Simulation summary

Task: estimate the DFT (PBEsol) result for the (10-10) GaOSc3 surface (P63/mmc) (5.3 Å thin film).
Answer: work function 3.98 eV

Q: What does r2SCAN meta-GGA give for a neutral Ir-on-Al antisite (next to 6 Al, 4 Cu and 3 Ir) in AgAl4Cu2Ir (P3m1) (32-atom simulation cell)?
A: The density of states within about 0.4 eV of the Fermi level is 0.278 states/eV per atom.

Q: What does HSE06 hybrid DFT give for a Si-on-Al substitution (5-fold site) in Al2CaZn2 (Cmme) (1 of 12 replaced)?
A: The density of states within about 0.4 eV of the Fermi level is 0.280 states/eV per atom.

Q: What does HSE06 hybrid DFT give for the (11-20) AlCCrTa surface (P-6m2) (6.0 Å thin film)?
A: The density of states within about 0.2 eV of the Fermi level is 0.280 states/eV per atom, the spin polarisation near the Fermi level is 2.90 % and the largest spin moment on one atom is 2.906 μB.

Q: What does r2SCAN meta-GGA give for CrRu5 (P-62m)?
A: The volume is 13.2 Å³ per atom.

Task: estimate the r²SCAN+rVV10 result for Se substituting for O (site 3 of 3) in ZrMo2O8 (C2/m) (1 in 48).
Answer: mean distance from the doped site to its nearest neighbour 2.316 Å

Task: estimate the r²SCAN+D3(BJ)-ATM+SOC result for the (100) Au2BaGa2 surface (I4/mmm) (9.1 Å thin film).
Answer: theoretical band gap 0.00 eV

Task: estimate the HSE06 hybrid DFT result for a neutral Se monovacancy (site 3 of 3) in HgSe3TeZn3 (P3m1) (32-atom simulation cell).
Answer: theoretical widest gap near the Fermi level 0.462 eV and theoretical gap between filled and empty levels 0.462 eV

Q: What does DFT (PBEsol) give for CuHg2BS4 (I-4) (remark: without LO-TO splitting)?
A: The highest zone-center phonon frequency is 615 cm⁻¹.

Task: estimate the r²SCAN+rVV10 result for Sn6SiO8 (F-43m) (remark: doubtful: it includes the strain energy of another functional's geometry).
Answer: formation energy -1.72 eV per atom

Q: What does r²SCAN+D4 give for a (001) slab of LaSbO4 (lanthanum orthoantimonate) (C2/c) (8.2 Å thin film)?
A: The electron affinity is 3.24 eV.

Q: What does r2SCAN meta-GGA give for CoIr3Pd2Y8 (Pm)?
A: The mean distance from Ir to its 8 nearest neighbours is 2.955 Å and the mean distance from Co to its 8 nearest neighbours is 2.932 Å.

Q: What does r2SCAN meta-GGA give for the (001) MgNiO3 surface (Pnma) (9.7 Å thin film)?
A: The electron affinity is 6.10 eV.

Q: What does DFT (PBEsol) give for Fe5Ni (C2/m) (remark: not the ground state)?
A: The volume is 10.0 Å³ per atom.

Task: estimate the PET-OMat-S (machine-learned potential) result for Mn2NbNiTa2 (C2/m).
Answer: volume 14.5 Å³ per atom

Q: What does r²SCAN+D3(BJ)-ATM+SOC give for a Ga-on-Al substitution in AgAlLa4Zn2 (R-3m) (1 of 4 replaced) (remark: doubtful: it includes the strain energy of another functional's geometry)?
A: The substitution energy is -0.53 eV.

Task: estimate the r2SCAN meta-GGA result for a neutral Nb monovacancy (4-fold site) in Nb5PSi2 (Fmmm) (32-site supercell, all Δμ = 0 relative to the elemental phases).
Answer: formation energy 1.94 eV

Task: estimate the r2SCAN meta-GGA result for P substituting for O (next to 1 Te) in gamma-TeO2 (P212121) (1 in 16) (remark: doubtful).
Answer: theoretical widest gap near the Fermi level 1.109 eV
When undoped TeO2 (amorphous) is measured, the optical gap is 3.79 eV (UV optical absorption).

Q: What does DFT (PBEsol) give for Cs2Ga2P2O (C2/m)?
A: The volume is 24.3 Å³ per atom.

Q: What does DFT-LDA give for a neutral Ti-on-Hf antisite in Hf2TiS2Se4 (P-3m1) (36-atom cell) (remark: doubtful: the average over energy may be far from the value at the Fermi level itself, and can even change the other way)?
A: The density of states within about 0.4 eV of the Fermi level is 0.280 states/eV per atom.

Q: What does WC give for the (010) surface of Ti5MoC6 (C2/m) (13.7 Å film)?
A: The work function is 3.22 eV.

Q: What does r²SCAN+D3(BJ) give for a neutral Cu interstitial in KO8S2V (C2/m) (36-site supercell, all Δμ = 0 relative to the elemental phases) (remark: doubtful: it includes the strain energy of another functional's geometry)?
A: The formation energy is 1.92 eV.

Task: estimate the AM05 result for a film, in (001) orientation, of AlPt6Y2 (about 12 Å thick, orientation given in the ordered crystal's axes, with gold in place of the outermost platinum) (remark: doubtful).
Answer: density of states within about 0.2 eV of the Fermi level 0.507 states/eV per atom

Task: estimate the DFT (PBEsol) result for NiSi2Zr2 (C2/m).
Answer: density of states within about 0.2 eV of the Fermi level 0.593 states/eV per atom, shear modulus (Hill average) 88.60 GPa, Young's modulus (Hill average) 225.8 GPa, Poisson's ratio (Hill average) 0.274, longitudinal speed of sound in a polycrystal 6.732 km/s and transverse speed of sound in a polycrystal 3.754 km/s

Task: estimate the r²SCAN+D3(BJ)-ATM result for Ag3Pd5 (Imm2) (remark: doubtful: it includes the strain energy of another functional's geometry).
Answer: energy of mixing from Ag and Pd in the P63/mmc structure -57.81 meV/atom

Q: What does HSEsol give for the (100) GaNSr surface (P4/nmm) (3.8 Å thin film)?
A: The theoretical smallest direct gap is 1.339 eV.

Task: estimate the r2SCAN meta-GGA result for the (110) InLa3Mg2 surface (P4/mmm) (8.3 Å thin film).
Answer: surface energy 0.81 J/m²

Task: estimate the r²SCAN+SOC result for the (110) Ru2VZn surface (Fm-3m) (4.2 Å thin film).
Answer: density of states within about 0.2 eV of the Fermi level 1.078 states/eV per atom

Q: What does r²SCAN+SOC give for a W-on-vanadium substitution in AlCuV (P4/nmm) (1 of 8 replaced)?
A: The substitution energy is 0.38 eV.

Task: estimate the r2SCAN meta-GGA result for a N-on-S substitution (site 3 of 4) in S5Se3Sn2Ti2 (Cm) (1 of 10 replaced).
Answer: substitution energy 2.11 eV

Q: What does r2SCAN meta-GGA give for AgCu2S4Sb (I-42m)?
A: The lattice constant a is 5.578 Å and the lattice constant c is 10.71 Å.

Task: estimate the HSE06+D3(BJ) result for AsP3 (P-1) (remark: doubtful: it includes the strain energy of another functional's geometry).
Answer: energy of mixing from P and As in the Cmce structure 25.98 meV/atom